DFT results

We ran LAK ΔSCF on r2SCAN geometries on an O atom (neighbours Zn at 1.88 Å (which has 3 O), Zn at 1.89 Å (4 O), Zn at 2.08 Å (4 O), In at 2.17 Å (5 O)) in low-density amorphous InGaZnO$_4$ (5.24 g/cm³) (defect-free, melt-quenched sample 1) (remark: not checked against measurements; a learned potential made the glass) and found that its E$_B$(O 1s) − ⟨E$_B$(O 1s, defect-free film)⟩ is 0.36 eV.